Compound  Symmetry  Functional  Calculated absorption onset relative to the band gap [eV]  Direct-transition absorption onset at α = 10 × 10⁴ cm⁻¹ [eV]  Direct optical absorption coefficient α at λ = 589 nm [per μm]  Theoretical maximum power conversion efficiency of a 0.5 μm thick solar cell from direct absorption [%]
rhombohedral GaPBr  R-3m, no. 166  r²SCAN+rVV10 shifted to the HSE06 gap  1.10  3.37  0.16  8.7